We ran r2SCAN on Y<sub>6</sub>In<sub>2</sub>NO [Fm-3m] and found that its density of states within about 0.4 eV of the Fermi energy is 0.478 states/eV per atom.

We ran rVV10 on a sheet of SnTeS4 [C2/m] (3 layers) and found that its conduction band minimum below the vacuum level is 5.53 eV.

We ran r2SCAN on the point defect B<sub>C</sub> in Sn<sub>2</sub>Si<sub>7</sub>C [R3m] (1-in-4 replacement) and found that its density of states within about 0.4 eV of the Fermi energy is 0.074 states/eV per atom.

We ran optB88-vdW on the point defect In<sub>Sn</sub> in Mg<sub>7</sub>Sn [I4/mmm] (1-in-9 replacement) (remark: doubtful: it includes the strain energy of another functional's geometry) and found that its substitution energy is 0.23 eV.

When the point defect As<sub>Se</sub> (next to 1 Ca, 4 Mg and 1 Mn) in CaMg<sub>2</sub>MnSe<sub>4</sub> [Fmmm] (1-in-16 replacement) is calculated with LDA, the net spin magnetic moment per cell is 0.997 Bohr magnetons and the max. atomic spin moment m<sub>s</sub> is 4.309 Bohr magnetons.

When the (10-10) surface of Ti2TaRu6Al3 [P-3m1] (7.4 Å film) is calculated with HSE06, the WF is 4.08 eV.

When the point defect Te<sub>Se</sub> (site 1 of 3) in ordered Hf<sub>0.5</sub>Ti<sub>0.5</sub>S<sub>1.25</sub>Se<sub>0.75</sub> [Pm] (1-in-6 replacement) is calculated with PET-OMat-S+D3(BJ) (machine-learned potential), the substitution energy is 0.75 eV.

When L10 CoNi [P4/mmm] is calculated with r2SCAN (remark: doubtful: it includes the strain energy of another functional's geometry), the enthalpy of mixing ΔH<sub>mix</sub> with respect to pure Fm-3m nickel and Fm-3m cobalt is -15.67 meV atom⁻¹.

We ran PBEsol+SOC on a 2D sheet of MnSnSe<sub>4</sub> [C2/m] (number of layers: 1) and found that its WF is 5.63 eV.

We ran r2SCAN on a neutral Ga-on-Sb antisite in GaSb [R-3m] (28-atom cell) and found that its average nearest-neighbor outward relaxation at the defect site is -0.175 Å and its max. displacement of host atoms is 0.179 Å.

When I substituting for S in 2H-NbS2 [P63/mmc] (1 in 16) is calculated with r²SCAN+SOC (remark: doubtful: the cells may differ in a second way, such as a distortion that only some of them made, so their differences needn't come from the stated change), the density of states within about 0.4 eV of the Fermi energy is 0.535 states/eV per atom.

We ran DSH on the point defect S<sub>Se</sub> in ordered Cd<sub>0.5</sub>Hg<sub>0.5</sub>C<sub>2</sub>N<sub>2</sub>Se<sub>2</sub> [P1] (1-in-8 replacement) and found that its theoretical largest E<sub>g</sub> near the Fermi energy is 4.536 eV and its theoretical energy separation between the highest filled and lowest empty states is 4.536 eV.

When an Au<sub>2</sub>Zn<sub>3</sub>(11-20) slab [P-3m1] (8.6 Å thin film) is calculated with PBEsol, the surface energy γ is 0.97 J m-2.

We ran SevenNet-0 (machine-learned potential) on Sc2NiAl [P4/mmm] and found that its lowest optical phonon frequency at Γ (imaginary shown as negative) is 110.6 1/cm.

We ran LDA on a 2D sheet of HfSe<sub>5</sub> [Cmcm] (number of layers: 1) and found that its WF is 5.31 eV.

When a 2D sheet of Ga<sub>2</sub>Te<sub>5</sub> [Cmc2<sub>1</sub>] (number of layers: 1) is calculated with HSE06+D3, the conduction band minimum below the vacuum level is 3.75 eV.